{"formula": "MoW3Se2Te6", "case": "sheet", "xc": "LDA", "mixing enthalpy ΔH_mix with respect to W₂SeTe₃ and Mo₂SeTe₃ in the same 2D structure [meV atom⁻¹]": 1.771}
{"formula": "MoWSeTe₃", "case": "free-standing 2D crystal", "xc": "PBEsol", "mixing enthalpy ΔH_mix with respect to W₂SeTe₃ and Mo₂SeTe₃ in the same 2D structure [meV atom⁻¹]": 3.086}